HISS run on F on O's site in amorphous Ga-Zn oxide (Ga:Zn = 1:1), at an O site originally bonded to Ga at 1.92 Å, Ga at 1.96 Å, Zn at 2.00 Å, Zn at 2.21 Å (remark: a learned potential made the glass; not checked against measurements; one site in one model) finished: trap depth Ec − Et (−/+) = 0.02 eV
RPBE on rescaled PBEsol geometries run on Ti (space group P63/mmc), close-packed steps (A and B in turn) on the (0001) surface, unreconstructed, one layer high (remark: not checked against measurements; fitted to a few narrow terraces) finished: step-step repulsion strength A (energy per length A/w² at step spacing w) = 369 meV Å
DFT (r2SCAN) run on titanium interstitial in amorphous SiO₂, net charge +2, Fermi energy at midgap, cell average over ground-state sites (remark: not checked against measurements; a learned potential made the glass) finished: solution energy with bulk titanium as the reference state = 1.54 eV, solution energy relative to an isolated Ti atom = -3.10 eV
hybrid DFT (HSE06) run on diamond-cubic Ge (space group Fd-3m), S on Ge's site next to interstitial F, in its lowest form at each charge finished: shift of the defect formation energy on -1.5% hydrostatic volume change, q = +1, Fermi level pinned at the valence band maximum = 83 meV, shift of the defect formation energy on +1.5% hydrostatic volume change, q = +1, Fermi level pinned at the valence band maximum = -83 meV, strain-induced change in formation energy of the defect in charge state +1 with the Fermi level at the valence band maximum, most favourable orientation, (001) biaxial strain of -2% = 233 meV, strain-induced change in formation energy of the defect in charge state +1 with the Fermi level at the valence band maximum, most favourable orientation, (001) biaxial strain of +2% = 23 meV, E_form(ε = -1%) − E_form(ε = 0), uniaxial σ ∥ [110], q = +1, EF = EV, lowest-energy orientation = 87 meV, E_form(ε = +1%) − E_form(ε = 0), uniaxial σ ∥ [110], q = +1, EF = EV, lowest-energy orientation = -9 meV
LAK on r²SCAN geometries run on amorphous 3:1:1 indium-gallium-zinc oxide, O atom (bonded to 2 In and 1 Zn; 3.44 Å from the defect) at interstitial H (charge +1; as a hydroxyl; nearest metals Ga at 2.4 Å, In at 2.6 Å, In at 2.7 Å, Zn at 2.8 Å and In at 3.0 Å) (remark: such values missed their lab check; a learned potential made the glass) finished: ¹⁷O C_Q = 5.11 MHz
ωB97M-V//ωB97X-D3(BJ) run on the reactant complex of the gas-phase ligand exchange CuI + TiCl4 → CuCl + TiCl3I, singlet (remark: not checked against measurements) finished: relative enthalpy ΔH at 298 K (isolated reactants taken as zero) = -74.0 kJ mol⁻¹
r²SCAN+rVV10 run on α-cristobalite SiO2(101) with 4.9 single silanols per nm², band of the Si-O stretch of OH bonded to Si (mixed with the motion of the slab's own bonds; 2 modes per cell) at the reacting site before the step O-HfI3* + NH3 → O-HfI2(NH2)* + HI (earlier: HfI4 binds at O-H and loses I as HI), 1.6 nm² cell finished: mean bond length ⟨r⟩ of the stretching bonds = 1.616 Å, Cartesian harmonic force constant k coupling the two atoms along their bond = 28.4 eV/Å², relative contribution of the named vibration to the band = 77 %
r²SCAN on HSE06 geometries run on beta-gallium oxide, mercury-for-gallium substitution, charge 0, spin 1/2, on the Ga site with 6 O at a mean 2.00 Å, about C1 symmetry, nucleus: Hg with 6 O at 2.10 to 2.40 Å, part of the defect and with the most spin finished: site spin magnetisation (Voronoi-cell integration) = 0.253 electrons
PBE0-D3(BJ) on r²SCAN+rVV10 geometries run on a-SnO₂, reaction Sn-O + CH3OH → Sn-OCH3 + H-O of one molecule with one Sn-O bond, one site chosen for a low-lying TS, d(Sn–O) = 1.92 Å, ∠Sn–O–Sn = 140°, 6 O on the attacked Sn, 2 Sn on the leaving O (remark: a learned potential made the glass; the attacked bond doesn't fully break) finished: calculated supercell bandgap at the Γ point in the transition state = 2.77 eV, calculated supercell band gap at Γ in the product state = 2.78 eV
r²SCAN + T-matrix and Boltzmann transport run on diamond cubic silicon, tellurium at a substitutional site, 1 × 10²⁰ neutral defects per cubic centimeter (remark: this method missed its lab check; rough, as its electronic state depends on the k-points; sensitive to a small gap between the defect's levels) finished: lattice thermal conductivity κL at 200 K = 76.6 W/(m·K), lattice thermal conductivity κL at 400 K = 46.7 W/(m·K), lattice thermal conductivity κL at 600 K = 34.6 W/(m·K)
r²SCAN on HSE06 geometries run on m-zirconia, rhodium-for-zirconium substitution, charge -2, spin 1/2, about C1 symmetry, nucleus: O with 2 Zr at 2.00 to 2.11 Å and 1 Rh at 2.15 Å, 2.15 Å from the atom with the most spin (remark: this charge is never the stable one; in a test radical the isotropic part was over 25% off the all-electron value) finished: isotropic hyperfine parameter a for ¹⁷O = -26.0 MHz, ¹⁷O dipolar hyperfine coupling T (A∥ = a_iso + 2T) = -2.40 MHz
r²SCAN+rVV10 run on t-Hf₀.₅Zr₀.₅O₂:Y (P42/nmc) with 12.5% Y on the cation sublattice and 3.12% charge-compensating V_O on the O sublattice, Hf₁₄Zr₁₄Y₄O₆₂ SQS supercell, one configuration, matched to the polar phase's (001) plane at 0% biaxial strain, own lowest-energy orientation (remark: this method missed its lab check; the tetragonal cell is distorted, and is tetragonal only on average) finished: relative energy with respect to the ferroelectric Pca2_1 film = 6.8 meV per formula unit
PBEsol on HSE06 geometries run on wurtzite aluminum nitride, hafnium-for-aluminum substitution paired with a sulfur-for-nitrogen substitution, charge +1, spin 1/2, about Cs symmetry, nucleus: S with 3 Al at 2.21 Å and 1 Hf at 2.41 Å, part of the defect, 2.41 Å from the atom with the most spin (remark: the isotropic part lacks core polarization) finished: A_iso(³³S) = -9.14 MHz, ³³S anisotropic hf interaction constant b (A_parallel = a_iso + 2b) = -0.64 MHz
r²SCAN+rVV10 run on amorphous GeS2, reaction Ge-S + H2S → Ge-SH + H-S of one molecule with one Ge-S bond, lowest found in a search over such bonds (remark: barely checked against measurements; a learned potential made the glass; probably about 0.2 eV too low, to judge by coupled cluster on molecules; the attacked bond doesn't fully break) finished: reaction barrier measured from the free molecule and the empty glass = -0.30 eV
PBEsol ΔSCF on r²SCAN+rVV10 geometries run on HfO₂ (amorphous, 6.7 surface OH per nm²), surface O atom (bonded to H and 2 Hf, and to Hf of the adsorbate; 1.1 Å below the adsorbate-free surface's top heavy atom) beside the adsorbed product of the step O-Hf(NEtMe)3* + H2O → O-Hf(NEtMe)2(OH)* + HNEtMe (earlier: Hf(NEtMe)4 binds at O-H and loses NEtMe as HNEtMe), surface coverage 0.84 nm⁻² (remark: its lab check passed, but had no case like this; one small patch, and a learned potential made the glass; the product may have lower forms) finished: O 1s BE (vs. E_vac of the adsorbate-free surface, one-point calibration to experiment) = 536.69 eV, EB(O 1s) − EB(substrate O 1s) = 2.18 eV
LAK on r²SCAN geometries run on non-crystalline In-Ga oxide of metal composition In:Ga = 1:1, O atom (bonded to 3 In and 1 Ga at 1.94 to 2.25 Å), defect-free, melt-quenched sample 8 (remark: such values missed their lab check; a learned potential made the glass; the sign means little, as η is near 1) finished: ¹⁷O C_Q = -2.01 MHz